DFT results

Task: estimate the r²SCAN result for tetragonal Al9Pt2La (space group I4_1/amd).
Answer: interband ε2 (3 eV) 19 and interband ε2 (5 eV) 7.1

Q: What does r²SCAN give for rhombohedral Au2YSb (space group R3m)?
A: The interband ε2 (0.5 eV) is 16, the interband ε2 (0.75 eV) is 24, the interband ε2 (1 eV) is 25, the interband ε2 (1.25 eV) is 30, the interband ε2 (1.5 eV) is 29 and the interband ε2 (2 eV) is 23.